DFT results

We ran PET-OMAD-S (machine-learned potential) on HfNbSi2O8 (P2) ([100] axis strained uniaxially by -3.6%) and found that its strain energy is 7.352 meV/atom and its applied uniaxial stress (σ > 0 for tension) is -6.136 GPa. We ran PET-OMat-S (machine-learned potential) on Zr2O3S (Pmm2) (biaxially strained by -2% in the (001) plane) and found that its strain energy is 8.424 meV/atom and its mean in-plane normal stress in the tension-positive convention is -3.963 GPa. When ScAl3C3 (P63/mmc) (+2.25% biaxial strain in the (0001) plane, other dimensions held) is calculated with r2SCAN meta-GGA, the strain energy is 17.08 meV/atom and the mean in-plane normal stress in the tension-positive convention is 10.10 GPa. We ran PET-OMat-S (machine-learned potential) on KLaTi2O6 (P4/mmm) (biaxially strained by +3% in the (100) plane) and found that its strain energy is 21.47 meV/atom and its mean in-plane normal stress in the tension-positive convention is 8.819 GPa. We ran SevenNet-0 (machine-learned potential) on Sc2InGaO6 (P-3m1) (-2% biaxial strain in the (0001) plane) and found that its strain energy is 12.58 meV/atom and its mean in-plane normal stress in the tension-positive convention is -8.243 GPa. We ran PET-OMat-S (machine-learned potential) on BaSb2 (P21/m) (biaxially strained by +1.5% in the (001) plane) and found that its strain energy is 2.053 meV/atom and its mean in-plane normal stress in the tension-positive convention is 0.592 GPa. When InGa2As3 (I-4m2) (+1.6% biaxial strain in the (001) plane) is calculated with DFT (PBEsol), the strain energy is 3.472 meV/atom and the mean in-plane normal stress in the tension-positive convention is 1.432 GPa. When a sheet of GeSb2SeTe3 (uniaxially strained in-plane by +3.6%, normal to a shortest lattice vector, remaining dimensions unchanged) is calculated with MACE-MPA-0 (machine-learned potential), the strain energy is 5.261 meV/atom and the uniaxial stress (tension positive) is 2.071 N/m. When Sn2Pb3Si3 (R3m) (biaxially strained by -2% in the (0001) plane) is calculated with DFT (PBE), the strain energy is 7.201 meV/atom and the mean in-plane normal stress in the tension-positive convention is -1.810 GPa. We ran MACE-MPA-0 (machine-learned potential) on ordered Ge0.5Si0.5O2 (Cc) ((001)-plane biaxial strain: +1.6%, cell clamped out of plane) and found that its strain energy is 2.023 meV/atom and its mean in-plane normal stress in the tension-positive convention is 1.210 GPa. When AlBN2 (P3m1) ((0001)-plane biaxial strain: -3.6%, cell clamped out of plane) is calculated with LAK, the strain energy is 45.51 meV/atom and the mean in-plane normal stress in the tension-positive convention is -26.10 GPa. We ran PET-MAD-S 1.6 (machine-learned potential) on Zr2Nb3C2N3 (I4mm) (biaxially strained by -3% in the (100) plane) and found that its strain energy is 28.73 meV/atom and its mean in-plane normal stress in the tension-positive convention is -13.88 GPa. We ran PET-OMat-S (machine-learned potential) on monoclinic gallium oxide (+4.5% strain along the [100] axis, no transverse cell relaxation) and found that its strain energy is 13.45 meV/atom and its applied uniaxial stress (σ > 0 for tension) is 8.208 GPa. When CuPt-ordered In0.5Ga0.5P (R3m) ((10-10)-plane biaxial strain: -3.6%, cell clamped out of plane) is calculated with DFT (PBE), the strain energy is 34.41 meV/atom and the mean in-plane normal stress in the tension-positive convention is -6.906 GPa. When Fe (iron) (I4/mmm) (+2.4% strain along the [001] axis, no transverse cell relaxation) is calculated with MACE-MPA-0 (machine-learned potential) (remark: doubtful), the strain energy is 1.490 meV/atom and the applied uniaxial stress (σ > 0 for tension) is 1.836 GPa. We ran DFT (PBE) on ordered InAl0.5Ga0.5MgO4 (Pm) ([001] axis strained uniaxially by +1%) and found that its strain energy is 0.574 meV/atom and its applied uniaxial stress (σ > 0 for tension) is 1.714 GPa. When wurtzite InN (P63mc) (+1.2% shear strain between [0001] and [1-100]) is calculated with PET-OMat-S+D3(BJ) (machine-learned potential), the strain energy is 0.379 meV/atom and the tangential stress is 0.637 GPa. We ran r2SCAN+D3(BJ) on BiSbSeTe2 (C2/m) (+1.6% biaxial strain in the (100) plane, other dimensions held) and found that its strain energy is 4.778 meV/atom and its mean in-plane normal stress in the tension-positive convention is 1.473 GPa. We ran WC on rocksalt magnesium telluride (biaxially strained by +0.5% in the (001) plane) and found that its strain energy is 0.406 meV/atom and its mean in-plane normal stress in the tension-positive convention is 0.537 GPa. We ran Tersoff (force field) on R8 germanium (biaxially strained by +2.4% in the (0001) plane) (remark: doubtful: it relaxed to a cell whose proportions differ from the given one's by over 8%) and found that its strain energy is 11.92 meV/atom and its mean in-plane normal stress in the tension-positive convention is 3.685 GPa. When Zr3GeO8 (I-42m) (+1% uniaxial strain along [110]) is calculated with PET-MAD-S 1.6 (machine-learned potential), the strain energy is 1.072 meV/atom and the applied uniaxial stress (σ > 0 for tension) is 3.034 GPa. We ran SevenNet-0 (machine-learned potential) on D0a TaNi3 ([001] axis strained uniaxially by +1%) and found that its strain energy is 0.605 meV/atom and its applied uniaxial stress (σ > 0 for tension) is 1.588 GPa. We ran DFT (PBE) on GaBP2 (P3m1) (+2% strain along the [0001] axis, no transverse cell relaxation) and found that its strain energy is 5.523 meV/atom and its applied uniaxial stress (σ > 0 for tension) is 5.463 GPa. We ran WC on MoWO6 (P4mm) (-1.2% biaxial strain in the (110) plane) (remark: doubtful: the cells may differ in a second way, such as a distortion that only some of them made, so their differences needn't come from the stated change) and found that its strain energy is 5.119 meV/atom. We ran WC on Hg3Zn3S5Se (P3m1) (+2% biaxial strain in the (0001) plane, other dimensions held) and found that its strain energy is 7.369 meV/atom and its mean in-plane normal stress in the tension-positive convention is 2.436 GPa. We ran MACE-MPA-0 (machine-learned potential) on Zr4Co7Ge6 (Im-3m) (-3% uniaxial strain along [001]) and found that its strain energy is 8.850 meV/atom and its applied uniaxial stress (σ > 0 for tension) is -6.456 GPa. We ran DFT (PBEsol) on Ge3N4 (germanium nitride) (I-43d) ([110] axis strained uniaxially by -1.2%) and found that its strain energy is 1.358 meV/atom and its applied uniaxial stress (σ > 0 for tension) is -3.068 GPa. When ordered Sn0.375Si0.125Ge0.5 (Cm) (biaxially strained by -1% in the (001) plane) is calculated with DFT (PBEsol), the strain energy is 1.768 meV/atom and the mean in-plane normal stress in the tension-positive convention is -1.043 GPa. We ran CHGNet 0.3.0 (machine-learned potential) on a sheet of HfZrS4 (+2.4% uniaxial strain along a shortest lattice vector) and found that its strain energy is 2.654 meV/atom and its uniaxial stress (tension positive) is 0.935 N/m. When hcp copper (biaxially strained by +1.6% in the (0001) plane) is calculated with MEAM (force field), the strain energy is 4.938 meV/atom and the mean in-plane normal stress in the tension-positive convention is 3.976 GPa. When Sc2InN3 (C2/m) (+5.4% shear strain between [010] and [001]) is calculated with DFT (PBEsol), the strain energy is 13.25 meV/atom and the tangential stress is 6.718 GPa. We ran PET-OMat-S (machine-learned potential) on YSc4GaN6 (Cm) (biaxially strained by -0.5% in the (100) plane) and found that its strain energy is 0.773 meV/atom and its mean in-plane normal stress in the tension-positive convention is -2.052 GPa.